Simulation summary

YFBr2, neutral missing bromine atom (v_{Br}) in a sheet, 36 atoms/cell by BEEF-vdW → ionization energy 4.1 eV
V3Cr4 (R3m), (11-20) facet, 4.0 Å thick film by HISS → average DOS within approximately ±0.2 eV of the Fermi level 0.730 states/eV per atom
NbRh, thin film exposing the (101) face, t ≈ 11 Å, outermost Nb atoms replaced with Ta by HSEsol → vacuum work function 4.6 eV
SiC (Cm) by DFT (PBEsol) → average DOS within approximately ±0.4 eV of the Fermi level 0.078 states/eV per atom
Ag5Cu4 (P31m) by PET-OMat-S (machine-learned potential) → enthalpy of formation 0.1 eV/atom
TiAg2Cu3Al4 (Cm), (010) facet, 4.1 Å thick film by HSE06 hybrid DFT (remark: doubtful: it includes the strain energy of another functional's geometry) → surface energy per unit area 1.1 J/m²
Ca2Ir3AuGe4 (P-4m2), neutral missing gold atom (v_{Au}), 40 atoms/cell by rSCAN → average DOS within approximately ±0.4 eV of the Fermi level 0.487 states/eV per atom
In2Te (C2/m), (010) surface, 10.9 Å film by optB88-vdW (remark: doubtful: it includes the strain energy of another functional's geometry) → surface energy per unit area 0.4 J/m²
InVO4-V, (001) facet, 7.4 Å thick film by HSE06 hybrid DFT → ionization energy 7.4 eV
MgAu5As (P4/mmm) by DFT-LDA → average DOS within approximately ±0.4 eV of the Fermi level 0.368 states/eV per atom
Y2RuNi (P4/mmm), substitutional lutetium on the yttrium site (Lu_{Y}), 1 out of 16 by MACE-MPA-0 (machine-learned potential) → energy of substitution -0.3 eV
CaScMg4Cu4 (P-1) by DFT (PBEsol) → mean atomic volume 19 Å^3/atom